Q: What does r2SCAN give for Zr3Ti2C4N in #44?
A: The density of states within about 0.4 eV of the Fermi energy is 0.178 states/eV per atom and the E_mix (ref. Ti5C4N and Zr5C4N, both Immm) is 78.95 meV per atom.